Simulation summary

Si(100)-(2×1):H, one H per surface dimer atom, reaction Si-H* + ZrCp(NMe2)3 → Si-Zr(C5H5)(NMe2)2* + HNMe2 (ligand exchange on a hydrogen-ended surface), 1.18 nm² surface cell; r²SCAN+rVV10; zero-point energy correction to the activation energy from the adsorbed state -0.03 eV; ZPE(TS) − ZPE(separated reactants) -0.02 eV; zero-point energy correction to the adsorption energy before reaction 0.01 eV; ΔZPE of reaction (separated reactants → separated products) 0.11 eV
potassium–barium neutral-atom pair in isolation, head-on impact, CM-frame energies, lowest electronic state obtained; scalar-relativistic MP2 (remark: not checked against measurements); minimum internuclear distance at a collision energy of 1 eV 3.174 Å; minimum internuclear distance at a collision energy of 3 eV 2.482 Å; minimum internuclear distance at a collision energy of 10 eV 1.948 Å; minimum internuclear distance at a collision energy of 30 eV 1.566 Å; minimum internuclear distance at a collision energy of 100 eV 1.187 Å; minimum internuclear distance at a collision energy of 300 eV 0.881 Å
osmium (space group P6<sub>3</sub>/mmc), free-standing [10-10] nanowire (d = 0.48 nm), 6 atoms per unit cell, T = 300 K, transport along the wire axis; PBEsol on rescaled r²SCAN geometries (remark: not checked against measurements); ballistic conductance at E − E<sub>F</sub> = -0.2 eV 2.70 G₀; ballistic conductance at E − E<sub>F</sub> = -0.1 eV 2.99 G₀; ballistic conductance at E − E<sub>F</sub> = +0.1 eV 3.80 G₀; ballistic conductance at E − E<sub>F</sub> = +0.2 eV 3.57 G₀
single Cu adatom on Ru(0001) with Zr in a quarter of its top layer; DFT-PBEsol (remark: the same calculation in r2SCAN+rVV10 missed its lab check on metal adatoms; the added element's arrangement is assumed); energy change on adsorbing an isolated atom on the surface (negative if bound) -3.955 eV
unsupported ultrathin film of alpha-phase Al<sub>2</sub>O<sub>3</sub> (corundum, R-3c) consisting of 13 cation layers parallel to (10-10), indexed with a = 4.8 Å, b = 4.8 Å, c = 13.0 Å, no adsorbates; r²SCAN+rVV10 (remark: this method missed its lab check); bulk-referenced out-of-plane strain between cation planes 1 and 2 (labeled from the surface, two-face average) 0.2 %; bulk-referenced out-of-plane strain between cation planes 2 and 3 (labeled from the surface, two-face average) 7.1 %; bulk-referenced out-of-plane strain between cation planes 3 and 4 (labeled from the surface, two-face average) -3.3 %; bulk-referenced out-of-plane strain between cation planes 4 and 5 (labeled from the surface, two-face average) 2.3 %; bulk-referenced out-of-plane strain between cation planes 5 and 6 (labeled from the surface, two-face average) -0.8 %; bulk-referenced out-of-plane strain between cation planes 6 and 7 (labeled from the surface, two-face average) 0.3 %
a-SiO<sub>2</sub> with an OH site density of 4.1 sites/nm², reaction C5H13O3Si* + H* → C5H14O3Si at a full inhibitor layer of trimethoxy(propyl)silane (bound by Si(nPr)(OMe)3 + H* → SiC5H13O2* + CH4O; 2.8 per nm²), 1.45 nm² supercell; transition-state theory on optB88-vdW//r²SCAN+rVV10 (remark: r2SCAN+rVV10 missed its lab check on layers' densities and losses; a higher saddle may lie on the way; one patch of a glass that a learned potential made; the loss may only thin the layer; the slab has a lower form; with estimated vibrations); log10 of the net rate per site in s⁻¹ at 150 °C, for this reaction in the absence of competing ones -28.0; log10 of the net rate per site in s⁻¹ at 250 °C, for this reaction in the absence of competing ones -20.2; log10 of the net rate per site in s⁻¹ at 350 °C, for this reaction in the absence of competing ones -15.0; log10 of the net rate per site in s⁻¹ at 450 °C, for this reaction in the absence of competing ones -11.2
unsupported 3-cation-layer HfO<sub>2</sub> (111) slab cleaved from the monoclinic P21/c phase, uncapped, lattice free to relax in plane, pre-relaxation areas; LDA on r²SCAN+rVV10 geometries (remark: not checked against measurements); surface formation energy (mean of both faces) 1.48 J/m²; excess energy over the monoclinic bulk crystal (space group P21/c) 748.3 meV per cation; magnitude of the vacuum-level offset between the two faces 0.00 eV
F interstitial in amorphous InGaZnO<sub>4</sub>, defect charge -1, fluoride anion with Ga–F and Zn–F bonds of 1.91 and 2.09 Å, respectively; DFT (r2SCAN) (remark: a learned potential made the glass); highest defect-mode frequency in the harmonic, fixed-host approximation 426 cm-1; Bader charge on that F atom -0.80 e
HfZrO4 (space group Cmmm), interstitial As; hybrid DFT (HSE06) (remark: a lower state may be missing; this method missed its lab check); highest stable charge q 5 e
amorphous In-Ga-Zn oxide (In:Ga:Zn = 2:3:1), O atom (bonded to 2 In, 1 Ga and 1 Zn; 3.98 Å from the defect) at interstitial H (charge -1; as a hydroxyl; nearest metals Ga at 2.3 Å, Ga at 2.4 Å, Ga at 2.5 Å, In at 2.5 Å and In at 2.8 Å); DFT (r2SCAN) (remark: not checked against measurements; a learned potential made the glass; it may ionize in a larger cell; metals trap two of the electrons, and in HSE06 such forms are almost never as stable as charge +1; without the cell's charged background, about 0.2 eV higher per unit of positive charge; with the core hole its sign may differ); initial-state contribution to the O 1s binding energy shift from the average over O atoms in the defect-free film 0.50 eV; initial-state O 1s core-level binding energy shift relative to the same atom in the defect-free structure -0.05 eV
4H-silicon carbide, yttrium atom occupying a carbon lattice site, Wyckoff 2a site with 4 Si neighbours, mean distance 1.89 Å, under the most favourable growth conditions, Δμ_Y = -1.62 eV and Δμ_C = -0.4 eV relative to the elemental phases; r²SCAN with HSE06 band edges (remark: not converged with the cell's size; an unsure finite-size correction; not checked against measurements); defect formation energy at the valence band maximum (q = +4) 5.47 eV; defect formation energy at the valence band maximum (q = +3) 6.10 eV
rhodium (space group Fm-3m), unsupported 2.2-nm-thick nanosheet with (111) faces, made, 10 monolayers, 300 K, transport along [10-1]; PBEsol on rescaled r²SCAN geometries (remark: not checked against measurements; functionals differ widely on its moments); Sharvin conductance per unit width 53.8 G₀/nm; conductance per unit cross-section in the ballistic limit 1.91 ×10¹⁵ S/m²; area-normalized ballistic conductance relative to bulk 0.822; σ/σ<sub>bulk</sub> (same constant τ) 0.660
an antiparallel bilayer of boron phosphide on WS2 in AbA Cb stacking, sites lettered from the bottom, anions in capitals, strained to a common lattice; optB86b-vdW (remark: not checked against measurements; sensitive to the choice of valence shells); energy relative to AbA Ba stacking -27.61 meV per unit cell; spacing of the atomic planes bounding the van der Waals gap 3.289 Å
gaseous dioxane, name: 1,4-dioxane; ωB97M-V//ωB97X-D3(BJ); vertical IP 9.32 eV; adiabatic ionization potential 8.91 eV
substitutional N at the O site in a-InGaZnO with In:Ga:Zn = 2:1:1, at an O site with original In–O bond lengths of 2.10, 2.17, 2.19 and 2.38 Å; DD-PBE0 (remark: a learned potential made the glass; not checked against measurements, and a related check on crystals missed; one site in one model; includes a lasting rearrangement of the glass); (1+/1-) CTL below the CBM 1.40 eV; (1+/1-) CTL above the VBM 1.91 eV
a-InGaZnO (In:Ga:Zn = 4:2:3), O atom (bonded to 3 In and 1 Zn; 2.76 Å from the defect) at interstitial H (charge -1; as a hydroxyl; nearest metals Zn at 2.5 Å, In at 2.5 Å, In at 2.5 Å, In at 2.7 Å and Zn at 2.9 Å); HSE06 on r²SCAN geometries (remark: such values missed their lab check; a learned potential made the glass; it may ionize in a larger cell; metals trap two of the electrons, and in HSE06 such forms are almost never as stable as charge +1; the sign means little, as η is near 1); C_Q(¹⁷O) -1.75 MHz
gaseous CH2=CMeCOOMe, name: methyl methacrylate; ωB97M-V without VV10//ωB97X-D3(BJ); permanent dipole moment (PDM) 1.76 D; average static electronic dipole polarizability 10.6 Å^3
abstraction SiCl(CH<sub>3</sub>)<sub>3</sub>(g) + H(g) → Si(CH<sub>3</sub>)<sub>3</sub>(g) + HCl(g); PW6B95-D3(BJ)//ωB97X-D3(BJ) (remark: the same calculation in ωB97M-V missed its lab check on activation energies); enthalpy of the doublet transition state relative to the separated reactants at 298 K 68.5 kJ/mol
N_O in amorphous In-Ga oxide (In:Ga = 1:2), Fermi level at the conduction band edge, reference states ½N<sub>2</sub> and ½O<sub>2</sub>, oxygen site with original nearest neighbors Ga (1.84 Å) and In (2.11, 2.19 Å); hybrid DFT (HSE06) (remark: a learned potential made the glass; not checked against measurements, and a related check on crystals missed; one site in one model); defect formation energy E^f[X^q] for q = -1 3.53 eV
Rh<sub>2</sub>Si (space group Pnma), at stoichiometry; r²SCAN + transition-state theory with r²SCAN vibrations (remark: this method missed its lab check on diffusion in compounds; a lower path may exist); activation energy for net-transport (not tracer) diffusion of Rh along the a axis at 300 °C 2.96 eV; log10 D_Rh (cm²/s) at 100 °C, ∥ a, net transport, not tracer -40.6; log10 D_Rh (cm²/s) at 300 °C, ∥ a, net transport, not tracer -26.6; log10 D_Rh (cm²/s) at 400 °C, ∥ a, net transport, not tracer -22.8; pre-exponential factor of the net-transport (not tracer) diffusion coefficient of Rh along a 0.3 cm²/s; activation volume for net-transport (non-tracer) diffusion of Rh along the a axis 0.85 atomic volumes
amorphous In-Ga oxide (In:Ga = 1:5), Ga atom (neighbours O at 1.91, 1.93, 2.00 and 2.10 Å; H at 1.57 Å; nearest metal Ga at 3.09 Å; 1.57 Å from the defect) at an O vacancy holding one H (charge -1; as H on metal; the missing O was bonded to 1 In and 2 Ga; nearest metals Ga at 1.9 Å, In at 2.0 Å, Ga at 2.4 Å, Ga at 3.4 Å and Ga at 3.6 Å); HSE06 on r²SCAN geometries (remark: such values missed their lab check; a learned potential made the glass; metals trap two of the electrons, and in HSE06 such forms are almost never as stable as charge +1; the sign means little, as η is near 1); gallium-71 quadrupolar coupling C_Q -20.8 MHz; electric field gradient asymmetry parameter 0.92
SiH<sub>2</sub>SiH<sub>2</sub>_ads on molybdenum (111); rev-vdW-DF2 (remark: this method missed its lab check); formation energy with SiH<sub>4</sub>(g) and H<sub>2</sub>(g) as reference states -3.17 eV
gas-phase dissociation Si(tBu)Cl2⁻ → Si(tBu)Cl + Cl⁻; ωB97M-V//ωB97X-D3(BJ) (remark: not checked against measurements); energy change on dissociation at 0 K 2.11 eV
amorphous SiC:H dielectric whose H atomic fraction is 42% (represented by Si<sub>40</sub>C<sub>44</sub>H<sub>60</sub>), reaction Si-C + H2O → Si-OH + H-C of one molecule with one Si-C bond, at one 1.9 Å bond picked for a low transition state, with the attacked Si bonded to 4 C, and the leaving C to 4 Si at angles of 86°, 121° and 122° to the bond, at the transition state; r²SCAN+rVV10 (remark: the glass is a bond-switching model); Bader atomic charge Q of the attacked silicon centre 2.80 e; net atomic charge of the leaving C from Bader analysis -2.56 e; Bader effective charge of the O atom originating from the molecule -1.34 e; Bader charge q(H) of the transferred atom 0.44 e
splitting of chemisorbed CH<sub>3</sub>CHCH into adsorbed CH<sub>2</sub>CHCH and a hydrogen adatom on Si-terminated NiSi<sub>2</sub>(111); harmonic transition-state theory on r²SCAN+rVV10//rev-vdW-DF2 (remark: the same calculation in rev-vdW-DF2 missed its lab check on barriers); 200 °C forward rate constant, log10(k/s⁻¹) 1.3; 300 °C forward rate constant, log10(k/s⁻¹) 3.2; 400 °C forward rate constant, log10(k/s⁻¹) 4.4; lg(k<sub>rev</sub>/s⁻¹) at 300 °C, site-normalised, unit coverages 3.0
W2N (space group I41/amd), Ti migration by the vacancy mechanism, on W's site, paired with a vacancy of W; DFT (r2SCAN) (remark: not checked against measurements; may be off by 1 eV or more, as the host rearranges round the W vacancy; the host's order may not be its lowest; the ideal crystal is unstable in this method; activation energies built on it missed their lab check); E<sub>m</sub> (3D) 6.42 eV; E<sub>saddle</sub>,max (solute hops) − E<sub>min</sub> (solute–vacancy pair) 6.42 eV
CH<sub>2</sub>N on Si-terminated TaSi<sub>2</sub>(10-12); rev-vdW-DF2 (remark: this method missed its lab check; the surface itself rearranges); formation energy referenced to gas-phase CH<sub>4</sub>, NH<sub>3</sub> and H<sub>2</sub> 0.49 eV
borosilicate glass with four B to 15 Si (modelled as Si30B8O72), reaction B-O + NH3 → B-NH2 + H-O of one molecule with one B-O bond, at one 1.36 Å bond picked as typical, with the attacked B bonded to 3 O, and the leaving O to 1 B and 1 Si at an angle of 143° to the bond; transition-state theory on r²SCAN+rVV10 (remark: not checked against measurements; the glass is a bond-switching model; no tunnelling or back reaction); log₁₀(k<sub>0</sub>/s⁻¹) at 900 °C, with the zero-point term absorbed into the prefactor k<sub>0</sub> 13.6
tetragonal YC2 (space group I4/mmm), r2SCAN structure; LAK + Boltzmann transport with a constant relaxation time (remark: the same calculation in r2SCAN missed its lab check on Hall coefficients for a constant mean free path); initial slope dρ_H/dB of the ordinary Hall resistivity for B ∥ a at 295 K (negative if electron-like) -2.54 ×10⁻¹⁰ m³/C; low-field ordinary Hall coefficient R<sub>H</sub> at 295 K for B ∥ c -1.46 ×10⁻¹⁰ m³/C; directionally averaged low-field Hall coefficient R<sub>0</sub> at T = 295 K -2.19 ×10⁻¹⁰ m³/C
H at an interstitial site in amorphous In-Ga-Zn oxide (In:Ga:Zn = 10:1:1 at. ratio), mean over samples, Fermi level at the conduction band minimum, against ½H<sub>2</sub>; DD-PBE0 (remark: a learned potential made the glass; not checked against measurements); E<sub>form</sub> (q = +1, most stable site) -1.42 eV; defect formation energy at the lowest-energy site (q = -1, only the hydride counted for q = -1) 0.46 eV
gaseous SnMe3(OSiMe3)⁺, doublet, cation of: trimethyl(trimethylsiloxo)tin; ωB97X-D3(BJ); stockholder (Hirshfeld) charge on Sn 0.65 e; minimum Hirshfeld partial charge on any one CH3 ligand -0.06 e; most positive Hirshfeld ligand charge q(CH3) -0.03 e; Hirshfeld charge on the trimethylsiloxo ligand 0.50 e; Sn Hirshfeld spin population 0.00; Hirshfeld spin population of each methyl group bound to the central atom 0
hydroxylated monoclinic ZrO2(-111), with 4.5 bridging OH per nm², reaction C5H7O2* + H2 → Hacac + H* at a full inhibitor layer of acetylacetone (enol) (bound by Hacac + OH* → C5H7O2* + H2O; 3.0 per nm²), 1.33 nm² cell; r²SCAN+rVV10; ΔZPE‡ relative to the separated reactants 0.16 eV